r2SCAN-D4//ωB97X-D3(BJ) predicts that the gas-phase dissociative ionization e⁻ + ZrCl3(NMe2) → ZrCl3⁺ + NMe2 + 2 e⁻ (remark: not checked against measurements) has a 0 K thermochemical threshold energy of 11.46 eV.